DFT results

EAM (force field) run on Fe4 Ni3 Pt1(112̄0) (R3m, #160), slab thickness = 6.4 Å finished: surface energy = 2.03 J/m²
r²SCAN run on Fe5 Pd1 Pt4 (P4/mmm, #123) finished: volume = 13.9 Å³ per atom
r²SCAN run on Fe1 Na6 S4 (P6₃mc, #186), Cu atom occupying a Fe lattice site, on 1 of 4 sublattice sites finished: net spin moment of the cell = 13 μB, largest spin moment on one atom = 3.523 μB
PBEsol run on Cd1 Na1 P1 S4 (I4̄, #82) finished: hole mass (harmonic mean over directions) = 1.579 m_e, elastic constant C11 = 35.03 GPa, elastic constant C12 = 19.60 GPa, elastic constant C13 = 21.92 GPa, elastic constant C33 = 27.79 GPa
PBEsol run on Au3 Pt1(100) (I4/mmm, #139), slab thickness = 6.2 Å finished: work function = 5.46 eV
PET-OMAD-S (machine-learned potential) run on Cd3 S2 Te3 Zn2(100) (Imm2, #44), slab thickness = 6.4 Å finished: surface energy = 0.33 J/m²
PET-OMat-S (machine-learned potential) run on Cd6 S2 Se1 Te3 (Cm, #8) finished: volume = 31.6 Å³ per atom
HISS run on InGaSSe (P3m1), sheet, 4 layers (remark: doubtful) finished: ionization potential = 6.36 eV
OFR2 run on Pt2 S2 Te4 Zr1 (P3m1, #156) finished: density of states within about 0.4 eV of the Fermi level = 0.404 states/eV per atom
PBEsol run on UAs (Fm-3m), (001) surface, 17.1 Å film finished: calculated band gap = 0.00 eV [measured: bulk UAs (Fm-3m): band gap = 0 eV (a metal, no gap)]
PBEsol run on C4 Fe1 Sc3(010) (Immm, #71), slab thickness = 6.5 Å finished: net magnetic moment = 0.08 μB per atom
PET-OMat-S (machine-learned potential) run on B2 C1 Rh2 Y1 (Fmmm, #69) finished: bulk modulus = 192 GPa
RS-DDH run on Cs1 Na1 O3 Ti1 (Cmcm, #63), S atom occupying an O lattice site (6-fold site), on 1 of 18 sublattice sites finished: calculated widest gap near the Fermi level = 5.462 eV, calculated gap between filled and empty levels = 5.462 eV
HISS run on Co1 Ge3 Ti4(101) (I4/mcm, #140), slab thickness = 4.4 Å finished: density of states within about 0.2 eV of the Fermi level = 0.291 states/eV per atom
r²SCAN run on ZrTaNbN (P4mm) finished: density of states within about 0.4 eV of the Fermi level = 0.662 states/eV per atom
GAM run on La5CoSn (P4/mmm), neutral Sn-on-Co antisite, 28-atom cell finished: density of states within about 0.4 eV of the Fermi level = 1.413 states/eV per atom
MACE-MPA-0 (machine-learned potential) run on Cu8 Pt3 (C2/m, #12), Co atom occupying a Pt lattice site (next to 11 Cu and 1 Pt), on 1 of 9 sublattice sites finished: substitution energy = 1.09 eV
HSE06 run on LiTiP2O7 (P21) finished: calculated gap between filled and empty levels = 3.174 eV, largest spin moment on one atom = 0.771 μB
sX-LDA run on Ge1 Si2 Sn1(100) (Ama2, #40), 8.0 Å slab, dangling bonds saturated with H finished: electron affinity = 3.64 eV
SCAN+rVV10 run on O1 Te1 Y1 (Cmce, #64) (remark: doubtful: it includes the strain energy of another functional's geometry) finished: formation energy = -2.55 eV per atom
HSE06 run on CaPd12Sn3 (P4/mmm) finished: elastic constant C33 = 194.5 GPa, elastic constant C44 = 67.79 GPa, Poisson's ratio (Hill average) = 0.327
LDA run on Ge1 Ni2 Zn2(101̄0) (P3̄m1, #164), slab thickness = 6.8 Å finished: work function = 4.62 eV
r2SCAN+D3(BJ) run on P2 Pd7 Sn1(110) (Fmmm, #69), slab thickness = 7.9 Å (remark: doubtful: it includes the strain energy of another functional's geometry) finished: surface energy = 1.56 J/m²
r2SCAN+D3(BJ) run on Cd1 Se12 Ta5 (Cm, #8), mid pair (remark: doubtful: it includes the strain energy of another functional's geometry) finished: interaction energy of the pair (negative for attraction) = -0.271 eV
PBEsol run on Al3 Cu1 (P3̄m1, #164), Si atom occupying an Al lattice site (site 3 of 7), 2.08% Si doping finished: density of states within about 0.4 eV of the Fermi level = 0.366 states/eV per atom
r²SCAN run on Cl1 Sb1 Se1, two-dimensional (2D) nanosheet finished: electron affinity = 4.75 eV
HSE06 run on Mo2 N4 Ru1 Ti1(112̄0) (P3̄m1, #164), slab thickness = 4.3 Å finished: work function = 3.80 eV
r²SCAN run on WSeTe, Ga substituting for W in a sheet, 6.25% Ga finished: height between the outermost atoms = 3.779 Å, mean distance from the doped site to its 8 nearest neighbours = 2.883 Å, change in area per atom = 1.571 %
MACE-MPA-0 (machine-learned potential) run on Sr2GeO4 (I4/mmm) finished: volume = 13.4 Å³ per atom
OFR2 run on Ag4 Ge2 Sc3 (P31m, #157), neutral missing Ge atom, 27-site supercell finished: density of states within about 0.4 eV of the Fermi level = 0.526 states/eV per atom
PBEsol run on Ag8 Pt1(001) (I4/mmm, #139), slab thickness = 8.0 Å finished: surface energy = 1.24 J/m²
PBEsol run on monoclinic FeNbO₄ (P2/c, #13), neutral native Nb interstitial, supercell size: 24 atoms, reference: pure elements (remark: doubtful: a label or description may not fit the structure that was computed) finished: formation energy = -2.89 eV